At the harmonic transition-state theory on rev-vdW-DF2 level, the elementary step RhCl(PF₃)₂* → RhCl(PF₃)* + PF₃* over Rh(211) in the presence of 7.9 preadsorbed NH species per nm² (slab area 1.78 × 10⁻¹⁴ cm² per cell) (remark: this method missed its lab check on clean surfaces' barriers; an adsorbed state may be short-lived; it may split as it lands; the saddle has no imaginary mode on a rigid slab; may be too fast, as any rise to the separated fragments isn't counted) shows a log10 k_fwd (s⁻¹) at 200 °C of 11.7, a log10 k_fwd (s⁻¹) at 300 °C of 11.7 and a log10 k_fwd (s⁻¹) at 400 °C of 11.7.

At the harmonic transition-state theory on optB88-vdW//rev-vdW-DF2 level, the elementary step CH₃OH* → CH₃* + OH* over Mo(110) in the presence of 3.6 preadsorbed PF₃ species per nm² (slab area 1.12 × 10⁻¹⁴ cm² per cell) (remark: the same calculation in rev-vdW-DF2 missed its lab check on clean surfaces' barriers) shows a log10 k_fwd (s⁻¹) at 200 °C of 3.4, a log10 k_fwd (s⁻¹) at 300 °C of 5.3, a log10 k_fwd (s⁻¹) at 400 °C of 6.6 and a base-10 logarithm of the per-site reverse rate constant in s⁻¹ at 300 °C and unit coverages of -11.2.

According to harmonic transition-state theory on RPBE//rev-vdW-DF2, CH₃C(CH₂)N* → CH₂C(CH₂)N* + H* on η2-CuAl(001) (Al/Cu-terminated, axis convention b < c < a) (remark: the barrier may be too low, as DFT didn't follow the whole path) has a log10 k_fwd (s⁻¹) at 200 °C of 0.8, a log10 k_fwd (s⁻¹) at 300 °C of 2.9, a log10 k_fwd (s⁻¹) at 400 °C of 4.3 and a base-10 logarithm of the per-site reverse rate constant in s⁻¹ at 300 °C and unit coverages of 5.7.

At the harmonic transition-state theory on r2SCAN+rVV10//rev-vdW-DF2 level, the reaction HfCp2N* → HfCp2* + N* on Hf/N-terminated HfN(100) (remark: the same calculation in rev-vdW-DF2 missed its lab check on barriers; an adsorbate's ring lies on the surface, and has nearly left its metal; the barrier may be far too high, as the path may not begin at the reactant's lowest pose) shows a log10 k_fwd (s⁻¹) at 200 °C of -18.8, a log10 k_fwd (s⁻¹) at 300 °C of -13.4 and a log10 k_fwd (s⁻¹) at 400 °C of -9.5.

According to harmonic transition-state theory on r2SCAN+rVV10//rev-vdW-DF2, the reaction Ni(acac)2* → Ni(acac)* + acac* on Ni/Si-terminated NiSi(111) precovered with 2.6 Si per nm² (1.54 nm² cell, acac: acetylacetonate) (remark: the same calculation in rev-vdW-DF2 missed its lab check on clean surfaces' barriers; DFT didn't follow the whole path; may be too fast, as any rise to the separated fragments isn't counted) has a log10 k_fwd (s⁻¹) at 200 °C of 11.7, a log10 k_fwd (s⁻¹) at 300 °C of 11.9, a log10 k_fwd (s⁻¹) at 400 °C of 12.0 and a log10 γ at 300 °C, γ = reaction probability per gas-surface collision of 0.0.

According to harmonic transition-state theory on optB88-vdW//rev-vdW-DF2, the decomposition of adsorbed Ru(cyclo[CH₂CHCHCHCHCH]) to an adsorbed ruthenium atom and adsorbed cyclo[CH₂CHCHCHCHCH] on the RuAl(110) surface terminated by both aluminum and ruthenium (remark: the same calculation in rev-vdW-DF2 missed its lab check on barriers; an adsorbate's ring lies on the surface, and has nearly left its metal; DFT didn't follow the whole path; further bonds break past the saddle) has a log10 k_fwd (s⁻¹) at 200 °C of 0.5, a log10 k_fwd (s⁻¹) at 300 °C of 2.7 and a log10 k_fwd (s⁻¹) at 400 °C of 4.3.

At the harmonic transition-state theory on r2SCAN+rVV10//rev-vdW-DF2 level, CH₃CH₂OH(ads) → CH₂CH₂OH(ads) + H(ads) on acetylacetonate-covered Ru(0001) (2.5 ligands/nm²) (1.59 nm² cell, acac: acetylacetonate) (remark: the same calculation in rev-vdW-DF2 missed its lab check on clean surfaces' barriers) shows a log10 k_fwd (s⁻¹) at 200 °C of 6.0, a log10 k_fwd (s⁻¹) at 300 °C of 7.1, a log10 k_fwd (s⁻¹) at 400 °C of 7.9 and a base-10 logarithm of the per-site reverse rate constant in s⁻¹ at 300 °C and unit coverages of 9.9.

According to harmonic transition-state theory on RPBE//rev-vdW-DF2, the reaction Ir(acac)(CO)2* → Ir(CH3C(O)CC(CH3)O)(CO)2* + H* on Ir(111) precovered with 23.0 B per nm² (1.61 nm² cell, acac: acetylacetonate) (remark: the layer has a lower arrangement that the search missed; the search may have missed a lower arrangement of the layer; may be too fast, as any rise to the separated fragments isn't counted) has a log10 k_fwd (s⁻¹) at 200 °C of -9.7, a log10 k_fwd (s⁻¹) at 300 °C of -5.5, a log10 k_fwd (s⁻¹) at 400 °C of -2.6 and a log10 γ at 300 °C, γ = reaction probability per gas-surface collision of -21.1.